Calculated properties

a single Ir adatom on Ag(111) under 3% of biaxial compression
functional: r²SCAN+rVV10
remark: functionals disagree on its spin
adatom–Ag bond length (shortest) at the lowest-barrier diffusion transition state: 2.60 Å
adatom height at the transition state of the easiest hop, relative to the clean surface's outermost atom: 1.98 Å
net Bader charge at the saddle point of the lowest-energy hopping path: -0.25 e
magnitude of the adatom's Hirshfeld spin moment at the transition state of the lowest-barrier hop: 1.59 Bohr magnetons